DFT results

r2SCAN predicts that an ordered alloy with La substituting for 1 of 16 W atoms in W (wolfram) in Im3̄m (W₁₅La cell in Pm-3m, no net charge, uniaxial-stress tension in [100], other stress components zero) (remark: not checked against measurements; earlier instabilities weren't tested) has an ideal tensile strength (first peak of the true stress) of 25.2 GPa, an engineering tensile strain at the peak stress of 12.5 % and a change in the ideal tensile strength from the pure host's of -22.1 %.